Computed values

AgNO₂ (silver nitrite) (Imm2, #44) by r²SCAN with spin–orbit coupling (remark: The undoped crystal's own electrons and holes change the coefficient by 10 μV/K or more up to 10¹⁸ per cm³ at 900 K, and the second set's often at heavier doping and lower temperature too. Those values hang on the gap, and on giving electrons and holes the same relaxation time. r2SCAN usually makes a gap too narrow. HSE06 gives these bands a gap of 2.65 eV) → intrinsic σ/τ along the a axis at 900 K 0.0038 ×10¹⁸ per Ω m s, σ_b/τ (undoped, 900 K) 0.0024 ×10¹⁸ per Ω m s, σ_c/τ (undoped, 900 K) 0.0061 ×10¹⁸ per Ω m s
ordered MgSn₀.₅Ge₀.₅P₂ (I-4, #82) by r²SCAN with spin–orbit coupling → undoped electrical conductivity over relaxation time at 900 K 0.00011 ×10¹⁸ per Ω m s